Simulation summary

* NbSSe [No. 186]: DFT (r2SCAN) electronic density of states near the Fermi level (within about 0.2 eV) 0.880 states/eV per atom
* TaW, (100) surface slab, ~8 Å thick: DFT-PBEsol electronic density of states near the Fermi level (within about 0.2 eV) 0.987 states/eV per atom
* indium [No. 229], (110) slab, film thickness 5.4 Å: RPBE (remark: doubtful) electronic density of states near the Fermi level (within about 0.2 eV) 0.699 states/eV per atom
* NbSiC2 [No. 160]: AM05 electronic density of states near the Fermi level (within about 0.2 eV) 0.465 states/eV per atom, ⟨vF⟩ 3.354 10⁵ m/s
* VNbS4 [No. 65], (010) slab, film thickness 16.6 Å: DFT-PBEsol electronic density of states near the Fermi level (within about 0.2 eV) 0.613 states/eV per atom
* CuAu-type NaBi, (110) slab, film thickness 14.4 Å: DFT-PBEsol electronic density of states near the Fermi level (within about 0.2 eV) 0.457 states/eV per atom
* AlB2-type yttrium diboride, (11-20) slab, film thickness 6.5 Å: DFT-PBE electronic density of states near the Fermi level (within about 0.2 eV) 0.612 states/eV per atom
* IrCuAl2 [No. 123]: LDA (VWN) electronic density of states near the Fermi level (within about 0.2 eV) 0.266 states/eV per atom, ⟨vF⟩ 7.264 10⁵ m/s
* molybdenum, (111) slab, film thickness 5.4 Å: DFT-PBEsol electronic density of states near the Fermi level (within about 0.2 eV) 1.265 states/eV per atom
* 1T-TiSSe [No. 156]: DFT (r2SCAN) electronic density of states near the Fermi level (within about 0.2 eV) 0.156 states/eV per atom, ⟨vF⟩ 3.376 10⁵ m/s
* CaGa2, (10-10) film, about 8 Å thick: DFT (r2SCAN) (remark: doubtful) electronic density of states near the Fermi level (within about 0.2 eV) 0.686 states/eV per atom
* epsilon-Ag3Sn [Pmmn], (100) surface, 4.9 Å film: RPBE electronic density of states near the Fermi level (within about 0.2 eV) 0.537 states/eV per atom
* Al2Cu [No. 10], (001) slab, film thickness 6.5 Å: r²SCAN+rVV10 electronic density of states near the Fermi level (within about 0.2 eV) 0.365 states/eV per atom
* PbSiGe2 [P3m1]: DFT (LDA) electronic density of states near the Fermi level (within about 0.2 eV) 0.090 states/eV per atom
* tantalum digermanide, (0001) surface slab, roughly 9 Å in thickness, outermost Ge sites occupied by Al: DFT (r2SCAN) electronic density of states near the Fermi level (within about 0.2 eV) 0.586 states/eV per atom
* MgBC [No. 187], (11-20) slab, film thickness 10.0 Å: DFT-PBEsol electronic density of states near the Fermi level (within about 0.2 eV) 0.200 states/eV per atom
* CsCl-type LiHg [Pm-3m], (110) surface, 11.5 Å film: r²SCAN+SOC electronic density of states near the Fermi level (within about 0.2 eV) 0.372 states/eV per atom
* WCoB [No. 62], (001) slab, film thickness 13.1 Å: DFT-PBE electronic density of states near the Fermi level (within about 0.2 eV) 0.565 states/eV per atom
* molybdenum mononitride [No. 194], (10-10) slab, film thickness 5.0 Å: DFT (r2SCAN) electronic density of states near the Fermi level (within about 0.2 eV) 0.453 states/eV per atom
* iron mononitride, (110) surface slab, ~9 Å thick: DFT (LDA) electronic density of states near the Fermi level (within about 0.2 eV) 0.677 states/eV per atom
* TiPtSTe3 [No. 6]: r²SCAN+rVV10 (remark: doubtful) electronic density of states near the Fermi level (within about 0.2 eV) 0.173 states/eV per atom
* Zr2CN [No. 12]: DFT-PBE electronic density of states near the Fermi level (within about 0.2 eV) 0.264 states/eV per atom
* cubic niobium carbide: DFT (LDA) electronic density of states near the Fermi level (within about 0.2 eV) 0.371 states/eV per atom, ⟨vF⟩ 8.029 10⁵ m/s
* B20 nickel monosilicide, (001) slab, film thickness 4.5 Å: DFT-PBEsol electronic density of states near the Fermi level (within about 0.2 eV) 0.434 states/eV per atom